Simulation summary

| compound | space group | theory | result |
|---|---|---|---|
| La₃Sb₂Te | Immm | r²SCAN+rVV10 | resistivity–mean free path product along the worst axis 36.4 ×10⁻¹⁶ Ω m² |
| Fe₅Al₃ | Cmmm | DFT-r2SCAN | resistivity–mean free path product along the worst axis 11.7 ×10⁻¹⁶ Ω m²; transport spin polarization 73 % |
| Pd₆InSb₂ | P6̄2m | DFT-r2SCAN | resistivity–mean free path product along the worst axis 29.3 ×10⁻¹⁶ Ω m² |
| Mg₅In | Cmmm | DFT-r2SCAN | resistivity–mean free path product along the worst axis 10.7 ×10⁻¹⁶ Ω m² |
| ScIn₄ | I4/m | DFT-r2SCAN | resistivity–mean free path product along the worst axis 11.4 ×10⁻¹⁶ Ω m² |
| TiTaCuAu | P4mm | DFT-r2SCAN | resistivity–mean free path product along the worst axis 79.3 ×10⁻¹⁶ Ω m² |
| ScHf₂Zn₉ | R3̄m | DFT-r2SCAN | resistivity–mean free path product along the worst axis 15.8 ×10⁻¹⁶ Ω m²; transport spin polarization -3 % |
| La₁₂MgGe₅ | Immm | DFT-r2SCAN | resistivity–mean free path product along the worst axis 56.3 ×10⁻¹⁶ Ω m²; transport spin polarization -12 % |